Simulation summary

Q: What does RPBE give for the point defect Ca_Sc in LuScSi₂O₇ (space group C2, no. 5) (1 in 4) (remark: doubtful: it includes the strain energy of another functional's geometry)?
A: The substitution energy is 3.35 eV.

Q: What does LDA give for the point defect Pb_Ga (site 1 of 2) in In₂GaN₃ (space group P3m1, no. 156) (1 in 6)?
A: The substitution energy is 2.45 eV.